{"formula": "Ca2Pt3Sn", "sg": "R-3m", "xc": "r²SCAN", "states at the Fermi level per eV per atom of its element (Ca 3d)": 0.33, "states at the Fermi level per eV per atom of its element (Pt 5d)": 0.27, "states at the Fermi level per eV per atom of its element (Sn 5s)": 0.076, "states at the Fermi level per eV per atom of its element (Sn 5p)": 0.41}